Computed values

Compound, System, Method, Result
polar orthorhombic (Pca21) HfO2 with Y on 6.25% of the cation sites and compensating vacancies on 1.56% of the O sites, "(111) film at -1% biaxial strain, one quasi-random Hf30Y2O63 cell", r2SCAN+rVV10, "average anion off-centering along the polar direction, relative to the fluorite sites 0.277 angstrom; mean in-plane stress (tensile positive) -3.7 GPa"
polar Pca2₁ orthorhombic Hf0.5Zr0.5O2, "(011) film, biaxial strain ε = +3%, one quasi-random cation arrangement in a Hf16Zr16O64 cell", r2SCAN+rVV10, "average anion off-centering along the polar direction, relative to the fluorite sites 0.251 angstrom"